First-principles data

HSE06 run on Ho2V2O7 (space group Fd-3m) (remark: 4f levels left out) finished: calculated energy band gap = 2.03 eV
RPA on RPBE's orbitals, for r2SCAN+rVV10's lowest face run on NaLi2Sb (space group Fm-3m, cubic) finished: RPA surface energy = 0.53 J/m^2